Computed values

## bulk Si (Fd-3m) containing Al_Si defects at a site fraction of 0.781% (3.9×10²⁰ cm⁻³), regularly spaced neutral dopants, constrained to the pristine r2SCAN cell, no SO coupling
HSE06 on r2SCAN geometries results
remark: this method missed its lab check
optical effective mass of the undoped host at the same hole concentration in the rigid-band approximation: 0.350 m_e
unscreened plasma energy of the undoped host in the rigid-band approximation at the same hole concentration: 1.23 eV

## Si3Ge (P-4m2) with As on 2.08% of the Si sites (7.5×10²⁰ cm⁻³), ordered alloy, periodic array of neutral dopants, site beside 2 Si and 2 Ge, at the undoped r2SCAN lattice, site symmetry mm2, no spin-orbit coupling
LAK on r2SCAN geometries results
remark: the same calculation in HSE06 missed its lab check; another form is close in energy, and other methods may prefer it; the sampled k-points may miss some valleys
optical mass of the pristine host at the same free-electron density with compensating jellium: 0.456 m_e
unscreened Drude plasma energy with the dopants replaced by jellium at the same free-electron density: 1.51 eV

## Si3Ge (P-4m2) with Sb on 2.08% of the Ge sites (2.5×10²⁰ cm⁻³), ordered alloy, periodic array of neutral dopants, at the undoped r2SCAN lattice, no spin-orbit coupling
TASK on r2SCAN geometries results
remark: the same calculation in HSE06 missed its lab check; the sampled k-points may miss some valleys
optical mass of the pristine host at the same free-electron density with compensating jellium: 0.446 m_e
unscreened Drude plasma energy with the dopants replaced by jellium at the same free-electron density: 0.881 eV

## P-4m2 Si3Ge with 7.5×10²⁰ Al atoms/cm³ occupying 2.08% of the Si positions, ordered alloy, periodic array of neutral dopants, site beside 2 Si and 2 Ge, at the undoped r2SCAN lattice, site symmetry mm2, no spin-orbit coupling
LAK on r2SCAN geometries results
remark: the same calculation in HSE06 missed its lab check; another form is close in energy, and other methods may prefer it
optical effective mass of the undoped host at the same hole concentration in the rigid-band approximation: 0.359 m_e
unscreened plasma energy of the undoped host in the rigid-band approximation at the same hole concentration: 1.70 eV

## P-4m2 Si3Ge with 7.5×10²⁰ B atoms/cm³ occupying 6.25% of the Ge positions, periodically doped ordered alloy, neutral impurities, r2SCAN cell parameters from before doping, excluding SOC
r2SCAN results
remark: the same calculation in HSE06 missed its lab check
optical effective mass of the undoped host at the same hole concentration in the rigid-band approximation: 0.344 m_e
unscreened plasma energy of the undoped host in the rigid-band approximation at the same hole concentration: 1.74 eV

## bulk Si (Fd-3m) containing Te_Si defects at a site fraction of 1.85% (9.2×10²⁰ cm⁻³), regularly spaced neutral dopants, constrained to the pristine r2SCAN cell, no SO coupling
r2SCAN results
remark: the same calculation in HSE06 missed its lab check
optical mass m_opt of the unperturbed host bands filled to the same electron concentration: 0.370 m_e
unscreened plasma energy of the undoped host in the rigid-band approximation at the same electron concentration: 2.62 eV

## P-doped 2H-MoS2 (P63/mmc) with 1% of S sites substituted (3.7×10²⁰ cm⁻³), bulk layered host at its undoped r2SCAN+rVV10 lattice constants, regularly spaced neutral dopants, without spin-orbit effects
r2SCAN on r2SCAN+rVV10 geometries results
remark: the same calculation in HSE06 missed its lab check
optical effective mass of the undoped host at the same hole concentration in the rigid-band approximation: 0.785 m_e
unscreened plasma energy of the undoped host in the rigid-band approximation at the same hole concentration: 0.805 eV

## Si3Ge (space group P-4m2) with 12.5% of the Ge atoms replaced by B (1.5×10²¹ cm⁻³), periodically doped ordered alloy, neutral impurities, r2SCAN cell parameters from before doping, excluding SOC
LAK on r2SCAN geometries results
remark: the same calculation in HSE06 missed its lab check
optical effective mass of the undoped host at the same hole concentration in the rigid-band approximation: 0.389 m_e
unscreened plasma energy of the undoped host in the rigid-band approximation at the same hole concentration: 2.31 eV

## Si3Ge (space group P-4m2) with 4.17% of the Si atoms replaced by Sb (1.5×10²¹ cm⁻³), ordered alloy, periodic array of neutral dopants, site beside 2 Si and 2 Ge, at the undoped r2SCAN lattice, site symmetry mm2, no spin-orbit coupling
LAK on r2SCAN geometries results
remark: the same calculation in HSE06 missed its lab check; another form is close in energy, and other methods may prefer it
optical mass m_opt of the unperturbed host bands filled to the same electron concentration: 0.473 m_e
unscreened plasma energy of the undoped host in the rigid-band approximation at the same electron concentration: 2.10 eV

## Si3Ge (space group P-4m2) with 4.17% of the Si atoms replaced by B (1.5×10²¹ cm⁻³), ordered alloy, periodic array of neutral dopants, site beside 4 Si, at the undoped r2SCAN lattice, site symmetry -42m, no spin-orbit coupling
HSE06 on r2SCAN geometries results
remark: this method missed its lab check; another form is close in energy, and other methods may prefer it
optical effective mass of the undoped host at the same hole concentration in the rigid-band approximation: 0.375 m_e
unscreened plasma energy of the undoped host in the rigid-band approximation at the same hole concentration: 2.36 eV

## bismuth-doped 3C-SiC (F-43m) with [Bi_Si] = 4.5×10²⁰ cm⁻³ (0.926% of that sublattice), regularly spaced neutral dopants, constrained to the pristine r2SCAN cell, no SO coupling
r2SCAN results
remark: the same calculation in HSE06 missed its lab check
optical mass m_opt of the unperturbed host bands filled to the same electron concentration: 0.327 m_e
unscreened plasma energy of the undoped host in the rigid-band approximation at the same electron concentration: 1.38 eV

## P-4m2 Si3Ge with 7.5×10²⁰ Bi atoms/cm³ occupying 2.08% of the Si positions, ordered alloy, periodic array of neutral dopants, site beside 2 Si and 2 Ge, at the undoped r2SCAN lattice, site symmetry mm2, no spin-orbit coupling
r2SCAN results
remark: the same calculation in HSE06 missed its lab check; another form is close in energy, and other methods may prefer it
optical mass m_opt of the unperturbed host bands filled to the same electron concentration: 0.444 m_e
unscreened plasma energy of the undoped host in the rigid-band approximation at the same electron concentration: 1.53 eV

## Ta-doped 2H-MoS2 (P63/mmc) with 4.17% of Mo sites substituted (7.7×10²⁰ cm⁻³), bulk layered host at its undoped r2SCAN+rVV10 lattice constants, regularly spaced neutral dopants, without spin-orbit effects
TASK on r2SCAN+rVV10 geometries results
remark: the same calculation in HSE06 missed its lab check
optical effective mass of the undoped host at the same hole concentration in the rigid-band approximation: 0.821 m_e
unscreened plasma energy of the undoped host in the rigid-band approximation at the same hole concentration: 1.14 eV

## crystalline SiGe (F-43m) containing 6.25 Al_Si impurities per hundred Si sites (1.5×10²¹ cm⁻³), periodically doped ordered alloy, neutral impurities, r2SCAN cell parameters from before doping, excluding SOC
LAK on r2SCAN geometries results
remark: the same calculation in HSE06 missed its lab check
optical effective mass of the undoped host at the same hole concentration in the rigid-band approximation: 0.363 m_e
unscreened plasma energy of the undoped host in the rigid-band approximation at the same hole concentration: 2.36 eV

## SiGe (space group F-43m) doped with 7.3×10²⁰ cm⁻³ B occupying 3.12% of the Ge sublattice, periodically doped ordered alloy, neutral impurities, r2SCAN cell parameters from before doping, excluding SOC
HSE06 on r2SCAN geometries results
remark: this method missed its lab check
optical effective mass of the undoped host at the same hole concentration in the rigid-band approximation: 0.323 m_e
unscreened plasma energy of the undoped host in the rigid-band approximation at the same hole concentration: 1.77 eV

## P-substituted 4H-SiC (P63mc, dopant concentration 3.8×10²⁰ cm⁻³, 0.781% of C positions), ordered array of neutral impurities on quasi-cubic (k) sites, 4 nearest-neighbor Si, pure host's r2SCAN lattice, local symmetry 3m, spin-orbit coupling neglected
TASK on r2SCAN geometries results
remark: the same calculation in HSE06 missed its lab check; another form is close in energy, and other methods may prefer it
optical mass m_opt of the unperturbed host bands filled to the same electron concentration: 0.391 m_e
unscreened plasma energy of the undoped host in the rigid-band approximation at the same electron concentration: 1.15 eV

## 2H-MoS2 (space group P63/mmc) doped with 2.3×10²¹ cm⁻³ tantalum occupying 12.5% of the molybdenum sites, bulk layered host at its undoped r2SCAN+rVV10 lattice constants, regularly spaced neutral dopants, without spin-orbit effects
LAK on r2SCAN+rVV10 geometries results
remark: the same calculation in HSE06 missed its lab check
optical effective mass of the undoped host at the same hole concentration in the rigid-band approximation: 0.968 m_e
unscreened plasma energy of the undoped host in the rigid-band approximation at the same hole concentration: 1.81 eV

## P-substituted Si3Ge (P-4m2 host, 6.25% P occupancy of the Ge sites, 7.5×10²⁰ dopants per cm³), periodically doped ordered alloy, neutral impurities, r2SCAN cell parameters from before doping, excluding SOC
HSE06 on r2SCAN geometries results
remark: this method missed its lab check; the sampled k-points may miss some valleys
optical mass of the pristine host at the same free-electron density with compensating jellium: 0.428 m_e
unscreened Drude plasma energy with the dopants replaced by jellium at the same free-electron density: 1.56 eV

## 2H-MoS2 (P63/mmc) with Nb on 12.5% of the Mo sites (2.3×10²¹ cm⁻³), bulk layered crystal, periodic array of neutral dopants, at the undoped r2SCAN+rVV10 lattice, no spin-orbit coupling
TASK on r2SCAN+rVV10 geometries results
remark: the same calculation in HSE06 missed its lab check
hole optical mass in the jellium-doped pure host at equal carrier density: 0.946 m_e
unscreened plasma energy of the undoped host at the same hole concentration with a jellium background: 1.83 eV

## 2H-WS2 (P63/mmc) with Cl on 1.56% of the S sites (5.7×10²⁰ cm⁻³), bulk layered crystal, periodic array of neutral dopants, at the undoped r2SCAN+rVV10 lattice, no spin-orbit coupling
r2SCAN on r2SCAN+rVV10 geometries results
remark: the same calculation in HSE06 missed its lab check
optical mass m_opt of the unperturbed host bands filled to the same electron concentration: 0.603 m_e
unscreened plasma energy of the undoped host in the rigid-band approximation at the same electron concentration: 1.15 eV

## 4H-SiC (P63mc) with As on 2.08% of the C sites (1.0×10²¹ cm⁻³), periodic array of neutral dopants, site beside 4 Si (hexagonal), at the undoped r2SCAN lattice, site symmetry 3m, no spin-orbit coupling
r2SCAN results
remark: the same calculation in HSE06 missed its lab check; another form is close in energy, and other methods may prefer it
optical mass m_opt of the unperturbed host bands filled to the same electron concentration: 0.430 m_e
unscreened plasma energy of the undoped host in the rigid-band approximation at the same electron concentration: 1.80 eV

## crystalline SiGe (F-43m) containing 6.25 Ga_Ge impurities per hundred Ge sites (1.5×10²¹ cm⁻³), periodically doped ordered alloy, neutral impurities, r2SCAN cell parameters from before doping, excluding SOC
HSE06 on r2SCAN geometries results
remark: this method missed its lab check
optical effective mass of the undoped host at the same hole concentration in the rigid-band approximation: 0.349 m_e
unscreened plasma energy of the undoped host in the rigid-band approximation at the same hole concentration: 2.41 eV

## Si3Ge (space group P-4m2) with 12.5% of the Ge atoms replaced by Te (1.5×10²¹ cm⁻³), periodically doped ordered alloy, neutral impurities, r2SCAN cell parameters from before doping, excluding SOC
r2SCAN results
remark: the same calculation in HSE06 missed its lab check
optical mass m_opt of the unperturbed host bands filled to the same electron concentration: 0.453 m_e
unscreened plasma energy of the undoped host in the rigid-band approximation at the same electron concentration: 3.03 eV

## 2H-WS2 (space group P63/mmc) doped with 2.3×10²¹ cm⁻³ niobium occupying 12.5% of the tungsten sites, bulk layered host at its undoped r2SCAN+rVV10 lattice constants, regularly spaced neutral dopants, without spin-orbit effects
LAK on r2SCAN+rVV10 geometries results
remark: the same calculation in HSE06 missed its lab check
optical effective mass of the undoped host at the same hole concentration in the rigid-band approximation: 0.848 m_e
unscreened plasma energy of the undoped host in the rigid-band approximation at the same hole concentration: 1.93 eV